{"compound": "vacuum-separated ZrO₂ (101) slab containing 8 cation planes and constructed from the non-centrosymmetric orthorhombic structure (space group Pca2_1)", "system": "c as the polar axis, uptake of 1 H₂O per surface plus transfer of 1 H⁺ from the positive to the negative surface, cell area 37 Å²", "method": "r2SCAN on r2SCAN+rVV10 geometries", "remark": "not checked against measurements; sensitive to the arrangement of H", "E_vac at the face with positive polarisation charge referenced to E_vac at the face with negative polarisation charge [eV]": -0.44}
{"compound": "InP", "system": "P vacancy defect, charge +2, spin 1/2, about C3v symmetry, nucleus: P with 4 In at 2.51 to 2.59 Å, 5.05 Å from the atom with the most spin, mean of 3 alike", "method": "PBEsol on HSE06 geometries", "remark": "this charge is never the stable one", "N↑ − N↓ in the atom's Voronoi cell [electrons]": 0.017}